- IrNiBaO6 [P312, trigonal]: r2SCAN+U mean on site force constant (Ba) 82 N/m, mean on site force constant (Ni) 516 N/m, mean on site force constant (Ir) 700 N/m, mean on site force constant (O) 223 N/m
- Li2SO4·H2O [P2_1, monoclinic]: r²SCAN mean on site force constant (Li) 78 N/m, mean on site force constant (H) 277 N/m, mean on site force constant (S) 1275 N/m, mean on site force constant (O) 414 N/m
- CsSbS2 [P21/c]: r2SCAN+rVV10 mean on site force constant (Cs) 27 N/m, mean on site force constant (Sb) 156 N/m, mean on site force constant (S) 91 N/m
- Ga2CuAsS2 [I-4m2, tetragonal]: r²SCAN mean on site force constant (Cu) 59 N/m, mean on site force constant (Ga) 164 N/m, mean on site force constant (As) 206 N/m, mean on site force constant (S) 146 N/m